At the r²SCAN+rVV10 level, C18H10FeN6Pd [Pnnm] shows a CB effective mass m_n* within the layers of 4.2 m_0, a conduction-band density-of-states effective mass of 3.3 m_0, an effective density of states at the conduction band edge at room temperature of 1.5e+20 cm^-3, an energy difference between the first and second conduction bands of 0.00 eV, a hole effective mass of 4.0 m_0 and an in-plane effective mass of holes of 2.7 m_0.
At the r2SCAN meta-GGA level, Mg3Au4In7 [C2/m] (remark: metallic, and in good metals electrons carry most of the heat) shows a Pugh ratio (K/G) of 4.19, a P-wave velocity V_P of 2.96 km/s, a v_t of 1.26 km/s, an average speed of sound of 1.42 km/s, a Θ_D of 150 K and a minimum phonon thermal conductivity of 0.38 W/(m K).